At the ωB97X-D3(BJ) level, gaseous WOF4(NHMe2) (name: (dimethylamine)tetrafluorooxotungsten) shows a largest fluorine–tungsten–nitrogen bond angle of 82 °, a θ_F-W-O of 100 ° and a θ_N-W-O of 176 °.

At the ωB97X-D3(BJ) level, gaseous WF6(NHMe2) (name: (dimethylamine)hexafluorotungsten) shows a largest fluorine–tungsten–nitrogen bond angle of 142 °.